When monoclinic FeMnSe2F2 (Pm, monoclinic) is calculated with r2SCAN-L (remark: doubtful: it includes the strain energy of another functional's geometry), the heat of formation is -1.17 eV/atom.

When monoclinic Al3Ga3ScN7 (Cm, monoclinic) (under uniaxial strain of -1.5% in the [010] direction) is calculated with DFT-PBEsol, the calculated electronic band gap is 2.66 eV.

We ran vdW-DF-C09 on trigonal GeSc4Se7 (P-3m1, trigonal) (under uniaxial strain of +0.75% in the [11-20] direction) and found that its calculated electronic band gap is 1.05 eV.

We ran DFT-HSE06 on trigonal Re7V2 (P-3m1, trigonal) ((0001) in-plane biaxial strain of -1.6%) and found that its cell volume per atom is 14.0 Å³ per atom.

When tetragonal RhRb3O4 (I4/mmm, tetragonal) is calculated with PBEsol+SOC, the net magnetic moment μ is 0.25 μB/atom.

We ran DFT-PBEsol on rhombohedral RhFeLa2O6 (R-3, rhombohedral) and found that its conduction-band effective mass is 0.76 m₀.

When trigonal Co5Ge (P-3m1, trigonal) is calculated with DFT-HSE06, the density of electronic states g(E) within roughly 0.2 eV on either side of the Fermi level is 0.404 states/eV per atom, the spin polarization near EF is -47.52 % and the highest spin moment of any atom is 2.236 Bohr magnetons.

We ran DFT (LDA) on monoclinic Pb4Ni3 (C2/m, monoclinic) and found that its density of electronic states g(E) within roughly 0.2 eV on either side of the Fermi level is 0.578 states/eV per atom.

When orthorhombic PuSi2 (Cmmm, orthorhombic) is calculated with DFT-PBEsol, the net magnetic moment μ is 0.00 μB/atom.

We ran DFT-r2SCAN on InAlSb2 (P-4m2) (at 2 GPa) and found that its calculated minimum direct band gap is 1.195 eV.

We ran DFT-HSE06 on hexagonal V2SiN2S2 (P-6m2, hexagonal) and found that its calculated electronic band gap is 0.00 eV.

We ran DFT-HSE06 on tetragonal CoHgC4N4Se4 (I-4, tetragonal) ((001) in-plane biaxial strain of +0.8%) and found that its ε⊥ (normal to the (001) plane) is -1.038 %.